Computed values

We ran DFT-r2SCAN on the (10-13) surface of Ge3TeSe2 in P3m1 and found that its surface energy σ is 0.21 J m⁻².
When the (110) surface of KAlTe2 in I4/mcm is calculated with r2SCAN+rVV10, the surface energy σ is 0.30 J m⁻².
When a (113) slab of Fe6AlGe in #123 is calculated with DFT-r2SCAN, the surface energy σ is 2.09 J m⁻².
We ran DFT-r2SCAN on a (3-2-12) slab of Ca3Au4 in #148 (remark: perhaps lowered by a distortion) and found that its surface energy σ is 0.73 J m⁻².